| crystal | space group | method | long-wavelength limit of the optical refractive index n∞ | electronic dielectric constant | index of refraction n for 589 nm light | zero-frequency electronic birefringence Δn(0) | birefringence Δn at 589 nm | Abbe value |
|---|---|---|---|---|---|---|---|---|
| AuSnF6 | P-1, #2 | r2SCAN+rVV10 shifted to the HSE06 gap | 1.62 | 2.61 | 1.65 | 0.101 | 0.123 | 23 |